DFT results

According to DFT (r2SCAN), the (0001) surface of LaPt2In (P63/mmc) (ending in La over Pt and, on the other side, ending in Pt over In) has a surface energy averaged over both terminations of 1.16 J/m2 and an average isotropic surface stress (positive = tensile) of 0.4 N/m.
According to r2SCAN+rVV10 with HSE06 band edges, a substitutional fluorine impurity at the sulfur site (F_S) in orthorhombic SnAg2TeS2 (#44) (at the allowed chemical potentials that minimize its formation energy) (remark: further charges may be stable) has a formation energy ΔEf with the Fermi level at the center of the bandgap of 1.06 eV.
At the r2SCAN with HSE06 band edges level, a substitutional lithium impurity at the magnesium site (Li_Mg) in orthorhombic WMg3N4 (#31) (Wyck. 2a, frac. coords. 0 0.16 0, most defect-favoring growth limit) (remark: further charges may be stable) shows an E_f(q = 0, EF = E_VBM) of 2.49 eV and an E_f(q = -1, EF = E_VBM) of 3.39 eV.
At the r2SCAN+rVV10 with HSE06 band edges level, a substitutional barium impurity at the rubidium site (Ba_Rb) in cubic rubidium hexachloroplatinate (#225) (remark: further charges may be stable) shows a zero-phonon line (ZPL) for hole capture at q = 0 of 2.12 eV, a reorganization energy for hole capture by the q = 0 defect of 0.91 eV, an average phonon energy for hole capture in charge state 0 of 25 meV, a Huang–Rhys factor (lower bound) for hole capture in the 0 charge state of 35.7, a classical barrier ΔEb for non-radiative hole capture in the 0 charge state of 0.40 eV and an emission maximum assuming radiative hole capture by a center of charge 0 of 1.21 eV.
At the r2SCAN with HSE06 band edges level, an aluminum monovacancy (V_Al) in cubic ordered Ga0.25Al0.75As (#215) (at the allowed chemical potentials that minimize its formation energy) (remark: further charges may be stable) shows an E_f(q = +3, EF = E_VBM) of 1.98 eV, an E_f(q = +2, EF = E_VBM) of 2.44 eV, an E_f(q = +1, EF = E_VBM) of 2.76 eV, an E_f(q = 0, EF = E_VBM) of 3.40 eV, an E_f(q = -1, EF = E_VBM) of 4.02 eV and an E_f(q = -2, EF = E_VBM) of 4.86 eV.
At the r2SCAN with HSE06 band edges level, a potassium monovacancy (V_K) in monoclinic KSi2P3 (#15) (8f site at (0.08, 0.19, 0.07), most favorable growth conditions for the defect) (remark: further charges may be stable) shows a formation energy ΔEf with the Fermi level at the center of the bandgap of 0.61 eV.
According to DFT (r2SCAN), tetragonal In2ZnRh4Y(1 0 1) surface (#123) (outermost layer Rh, subsurface YZn) has a workfunction of 3.5 eV.
According to DFT (r2SCAN), tetragonal In8RhU2(1 0 0) surface (#123) (outermost layer 5 In, subsurface U2RhIn3 and, on the other side, outermost layer U2RhIn3, subsurface 5 In) has a surface energy averaged over both terminations of 1.06 J/m2 and an average isotropic surface stress (positive = tensile) of 1.2 N/m.
At the hybrid DFT (HSE06) level, tetragonal GaCu2BS4(1 0 1) surface (#82) (outermost layer S, subsurface B, S and Ga, from the bulk band edges) shows an electron affinity (EA) of 3.2 eV.
According to DFT (r2SCAN), monoclinic ordered CuGaTe0.5Se1.5(1 1 -1) surface (#5) (outermost layer GaSe2, subsurface Cu, from the bulk band edges) has an electron affinity (EA) of 4.5 eV.
At the r2SCAN+rVV10 with HSE06 band edges level, triclinic Bi4P6Se18 (#2) shows a p-type doping limit above the VBM of 0.72 eV and an n-type pinning energy below the conduction band minimum of 0.70 eV.
At the r2SCAN+rVV10 with HSE06 band edges level, O on As's site in CuGa3As2Te2 (P-4m2) (in the growth that favours it most) shows an E_f(q = +1, EF = E_VBM) of 2.19 eV and an E_f(q = -1, EF = E_VBM) of 2.71 eV.
At the hybrid DFT (HSE06) level, F on O's site in Ca3WO6 (R-3) (site 18f at 0.03 0.19 0.4) (remark: further charges may be stable) shows a (+/0) donor level above the valence band of 4.09 eV and a (+/0) donor level below the conduction band of 0.78 eV.
At the PBE0 level, the boron-phosphorus pair (B_Si–P_Si) in beta-silicon nitride shows an Eb (isolated defects minus complex) for (B_Si–P_Si)• formed from B_Si× + P_Si• of 0.21 eV, an Eb (isolated defects minus complex) for (B_Si–P_Si)× formed from B_Si′ + P_Si• of 0.71 eV and an Eb (isolated defects minus complex) for (B_Si–P_Si)′′ formed from B_Si′ + P_Si′ of -0.11 eV.
According to hybrid DFT (HSE06), Ga on Si's site next to S on C's site in 4H-SiC (P63mc) has a (+/0) donor level above the valence band of 2.97 eV and a (+/0) donor level below the conduction band of 0.17 eV.
According to hybrid DFT (HSE06), the manganese-sulfur pair (Mn_Ga–S_N) in gallium nitride (remark: shallow levels aren't counted) has a highest stable charge state q_max of 2 e and a min. stable charge state of 0 e.